First-principles data

K2MgAs2O7 (P-421m) was studied in r²SCAN+U, scaled to measurement, where its r2SCAN+U-derived photon energy of Mn(II) emission equals 2.26 eV.
defect chalcopyrite CdGa2S4 (ion: Mn2+) was studied in r²SCAN+U, scaled to measurement, where its r2SCAN+U-derived photon energy of Mn(II) emission equals 2.05 eV.
Within r²SCAN+U, scaled to measurement, cubic thallium zinc fluoride TlZnF3 (Pm-3m, No. 221) is found to have a r2SCAN+U-derived photon energy of Mn(II) emission of 2.18 eV.
alpha-MgCl2 (R-3m) was studied in r²SCAN+U, scaled to measurement, where its r2SCAN+U-derived photon energy of Mn(II) emission equals 1.91 eV.
Mg2PN3 (Cmc21) was studied in r²SCAN+U, scaled to measurement, where its r2SCAN+U-derived photon energy of Mn(II) emission equals 1.79 eV.
MgCdCl4 (P2/m) was studied in r²SCAN+U, scaled to measurement, where its r2SCAN+U-derived photon energy of Mn(II) emission equals 1.87 eV.
Within r²SCAN+U, scaled to measurement, orthorhombic barium cadmium zinc fluoride BaCdZnF6 (Cmc21, No. 36) (ion: Mn2+, site: Cd) is found to have a r2SCAN+U-derived photon energy of Mn(II) emission of 2.18 eV.